Ga2O3 (amorphous), metal with a share of the trapped electrons at an O vacancy (charge 0) by LAK ΔSCF on r2SCAN geometries (remark: not checked against measurements; a learned potential made the glass; some sites include a lasting rearrangement of the glass) => mean Ga 2p core-level binding-energy shift over 62 Ga sites (relative to the Ga mean in the defect-free film) -0.36 eV, minimum Ga 2p core-level shift (CLS) across 62 Ga sites, referenced to the mean Ga binding energy in the defect-free film -0.96 eV, XPS binding-energy shift of Ga 2p from the gallium average in the defect-free film (highest value among 62 sites where the probed atom is Ga) 0.29 eV, 1-sigma scatter of the Ga 2p core-electron binding energy shift (ΔCEBE) across 62 sites where the atom concerned is gallium 0.32 eV, Ga 2p ⟨ΔE_b⟩ over the 41 sites with bonds to 3 O (zero at the mean Ga binding energy of the film without defects) -0.32 eV, Ga 2p ⟨ΔE_b⟩ over the 19 sites with bonds to 4 O (zero at the mean Ga binding energy of the film without defects) -0.43 eV
pseudomorphic Al0.25Ga0.75N on GaN(0001), Ga atom (bonded to 3 N at 1.95 to 2.00 Å; 1.9 Å from the defect's centre; 4.1 Å into the GaN from the interface at the N face (000-1) of GaN) at an N vacancy (charge 0; spin moment 1 μB; 3.6 Å into the GaN from the interface at the N face (000-1) of GaN) in a stack by HSE06 ΔSCF (remark: atoms' shifts narrowly missed their lab check; one small model of the interface; the alloy is an ordered stand-in; the mean of any spin-split line; includes a move of the unpaired electrons, which photoemission may not show) => Ga 2p core-level shift relative to the mean binding energy inside defect-free GaN -0.24 eV
amorphous InGaZnO4 with an amorphous SiO2 overlayer, Ga atom (bonded to 4 O at 1.81 to 2.05 Å and 1 Cl at 2.39 Å; bonded to the added Cl; 2.4 Å into the amorphous InGaZnO4 from the interface) at an O vacancy with added Cl (charge +1; 3.3 Å into the amorphous InGaZnO4 from the interface) in a stack by HSE06 ΔSCF (remark: atoms' shifts narrowly missed their lab check; one small model of the interface; includes a wider rearrangement of the stack) => ΔE_B(Ga 2p) referenced to the average line position inside the a-InGaZnO4 layer without the defect 0.79 eV
amorphous mixed oxide of indium, gallium and zinc in the atomic proportions 3:1:1, Ga atom (with a share of the trapped electrons; neighbours O at 1.89, 1.91 and 1.93 Å; nearest metal Zn at 2.43 Å; 4.11 Å from the defect) at interstitial H (charge -1; as a hydroxyl; nearest metals In at 2.6 Å, Zn at 2.8 Å, In at 2.8 Å, In at 2.9 Å and In at 3.0 Å) by HSE06 ΔSCF on r2SCAN geometries (remark: not checked against measurements; a learned potential made the glass; it may ionize in a larger cell; metals trap two of the electrons, and in HSE06 such forms are almost never as stable as charge +1; includes a lasting rearrangement of the glass; without the cell's charged background, about 0.2 eV higher per unit of positive charge) => Ga 2p core-level binding energy shift relative to the Ga average in the defect-free film -0.76 eV